DFT results

[optB88-vdW//rev-vdW-DF2] the reaction CCHCHCHC* → CCHCCHC* + H* on Ru(0001) (remark: the same calculation in rev-vdW-DF2 missed its lab check): activation barrier relative to the adsorbed reactant = 1.29 eV
[r²SCAN] interstitial O2 in a-InGaZnO4, relative to O2 gas with EF at the conduction band minimum, for a void-adjacent site whose q = 0 configuration is triplet O2 with neither O metal-bound (remark: a learned potential made the glass; not checked against measurements, and a related check on crystals missed; without dispersion; one site in one model; includes a lasting rearrangement of the glass): formation energy of the defect in the -1 charge state = -0.35 eV, formation energy of the defect in the -2 charge state = -0.63 eV
[HSE06] m-HfO2, W_Hf, spin magnetic moments of 0 and 1 μB in charge states +2 and +1, respectively (remark: such energies were too low in their lab check): vertical photoluminescence energy for electron capture at charge +2 = 1.98 eV, vertical electron photoionization energy of the defect in charge state +1 = 3.82 eV
[r2SCAN on r2SCAN+rVV10 geometries] (0001)-oriented β-Si3N4 with surface concentrations of 6.0 × 10¹⁴ NH2/cm² and 6.0 × 10¹⁴ NH/cm², surface Si atom (bonded to 3 N, and to O of the adsorbate; 1.4 Å below the adsorbate-free surface's top heavy atom) beside reacted HCHO (turned into CH4NO (with NH2 from the slab, on Si)), adsorbed at an areal density of 0.67/nm² (remark: other products may be lower): Bader effective charge of silicon in the ground state = 3.12 e, Bader charge of Si with the core hole (hole charge included) = 3.16 e
[PBEsol + Boltzmann transport with a constant mean free path] niobium nitride Nb4N5 (space group I4/m, No. 87), r2SCAN-optimized geometry (remark: not checked against measurements): [ρ(B) − ρ(0)]/ρ(0) (orbital, B ⊥ J, mean of three axes, Bλ = 100 T nm) = 0.78 %, [ρ(B) − ρ(0)]/ρ(0) (orbital, B ⊥ J, mean of three axes, Bλ = 1000 T nm) = 28 %, longitudinal orbital MR ratio [ρ(B) − ρ(0)]/ρ(0) at Bℓ = 100 T nm, three-axis mean = 0.17 %, longitudinal orbital MR ratio [ρ(B) − ρ(0)]/ρ(0) at Bℓ = 1000 T nm, three-axis mean = 5.1 %
[r2SCAN+rVV10] amorphous Al2O3 film surface with an areal OH density of 7.2/nm², inhibitor layer of methanethiol (bound by MeSH + OH* → CH3S* + H2O), 1.11 nm² surface unit cell (remark: this method missed its lab check on layers' densities and losses; one patch of a glass that a learned potential made; the slab has a lower form): reaction energy per added molecule from 0 to 0.9 per nm² = 0.22 eV, reaction energy per added molecule from 0.9 to 1.8 per nm² = 0.29 eV, reaction energy per added molecule from 1.8 to 2.7 per nm² = 0.23 eV, reaction energy per added molecule from 2.7 to 3.6 per nm² = 0.32 eV
[ωB97M-V//ωB97X-D3(BJ)] dissociative attachment process e + HfCl4 → Cl⁻ + HfCl3 in the gas phase (remark: not checked against measurements): reaction threshold energy from thermochemistry at 0 K = 1.64 eV
[DLPNO-CCSD(T)/CBS//B3LYP-D4 plus ωB97M-V/SMD solvation] the aqueous cleavage of the Si-H bond of Si(OH)2F-H by OH⁻, 3 further explicit waters, etchant at 1 mol/L, an alternative to the lowest path found, associative path (remark: this method missed its lab check): maximum Gibbs energy rise from the reactants or any minimum to a later transition state at 25 °C = 66.3 kJ/mol
[PBEsol] O interstitial segregant at the (112)[1-10] symmetrical tilt grain boundary in C11b-type WSi2, area per solute atom of 0.82 nm² (remark: not checked against measurements): minimum segregation energy over all sites, referenced to an interstitial site in bulk WSi2 (negative = attractive) = -1.86 eV
[LDA] GaN (wurtzite), Gd content 8.33% of cation sites, ε = 0% (biaxial), (0001) film, Ga44Gd4N48 SQS supercell, collective wurtzite-to-wurtzite inversion via the layered-hexagonal geometry (remark: the same calculation in r2SCAN+rVV10 missed its lab check; real films switch at far lower fields): intrinsic Ec from the steepest slope of the path (forward) = 42.1 MV/cm, Ec (intrinsic, max. path slope, backward) = 42.1 MV/cm
[B3LYP-D4/C-PCM] Si-N bond breaking by HF2⁻(aq) in SiCN modeled as a Si(NH2)3-NHCH3 cluster, extra explicit waters: 3, etchant: 1 M, mechanism: associative (remark: this method missed its lab check; ωB97M-V's Si-N barriers are far below those from measured etch rates): free energy rise between the two structures that determine the ωB97M-V barrier (25 °C) = 27.4 kJ/mol
[harmonic transition-state theory on RPBE//rev-vdW-DF2] reaction RhCp(CO)2* + O* → Rh(cyclo[CCHCHCHCH])(CO)2* + OH* on Rh(111) (remark: a ligand is bound by another atom than usual): log10 of the reverse rate constant in s⁻¹ at 300 °C, per site at unit coverages = 3.6
[r²SCAN] O interstitial in 1:2:1 (In:Ga:Zn) amorphous In-Ga-Zn oxide, at a site where it rests at charge 0 as a peroxide ion, with O bonded to Zn at 2.04 Å, Zn at 2.04 Å, Zn at 2.05 Å, and O bonded to Ga at 2.01 Å, In at 2.20 Å, Fermi level at the conduction band minimum, against ½O2 (remark: a learned potential made the glass; not checked against measurements, and a related check on crystals missed; one site in one model): formation energy of the defect in the 0 charge state = 0.61 eV
[ωB97X-D3(BJ)] the gas-phase reaction Ru(C2H5)Cp(CO)2 + HOSiH2OSiH2OH → Ru(OSiH2OSiH2OH)Cp(CO)2 + C2H6, second reactant: a molecular model of a pair of neighbouring silanols; surface modeled: silica: S(TS) − ΣS(isolated starting reactants) at 298 K and 1 bar for step 1 of 2 on the singlet path = -197.6 J/(mol K), zero-point energy contribution to the transition-state enthalpy relative to the separated reactants (singlet pathway, step 1 of 2) = -8.2 kJ/mol
[PBEsol ΔSCF on r2SCAN+rVV10 geometries] gaseous bis(1-dimethylamino-2-methyl-2-propoxo)tin (Sn(dmamp)2), N atom (bonded to 3 C and Sn; one of 2 alike), gas phase, single molecule: N 1s core ionization energy (vacuum-level reference, calibrated using one measured peak) = 404.97 eV, ΔEB(N 1s) relative to N bound to 3 H in NH3(g) = -0.55 eV
[RPBE on rescaled r2SCAN geometries] tantalum nitride Ta2N (space group P-31m, No. 162), H interstitial migration (remark: not checked against measurements; reaching this path from the most stable site may cost more): activation energy for migration in the (001) plane neglecting zero-point energy = 0.44 eV, energy barrier to diffusion parallel to the (001) plane with zero-point vibrational energy from r2SCAN = 0.52 eV